Calculated properties

With r²SCAN+rVV10, we obtain for bcc Na(110) on a zinc-blende ZnTe(110) substrate (remark: this method failed a lab check: work of separation) an ideal work of separation of 0.674 J/m^2.

Calculations on Ga$_4$SnO$_8$ [C2/m, #12] with r2SCAN yield a density of 5.81 g/cm3, a formation energy ΔE$_{cp}$ relative to the most competing phases of 10 meV atom⁻¹ and a cohesive energy of 4.90 eV per atom.